Calculated properties

Experiment gives NbCl5 (C2/m) a formation enthalpy of -797.1 kJ/mol, or -1.377 eV/atom (298 K). Within PET-OMat-S (machine-learned potential), NbCl5 (space group Immm) (remark: doubtful: it includes the strain energy of another functional's geometry) is found to have a formation energy of -1.01 eV/atom.
monoclinic GaAl5As6 (space group No. 8) (ε_[100] = +1%, uniaxial) was studied in DFT (PBE), where its energy relative to the unstrained cell equals 0.709 meV/atom and its uniaxial stress, positive in tension equals 0.983 GPa.
hexagonal V4C3Si (space group No. 194) (lattice fixed to that of Nb4C3Si) was studied in rev-vdW-DF2, where its density of states within about 0.4 eV of the Fermi level equals 0.849 states/eV per atom.
Within LDA (VWN), Al2Te3 (space group P-3m1) is found to have a density of states within about 0.2 eV of the Fermi level of 0.355 states/eV per atom.